DFT results

1. RbCuO2 (space group Cmcm), (100) facet, film thickness 7.3 Å: DFT (PBEsol) electron affinity (EA) 3.5 eV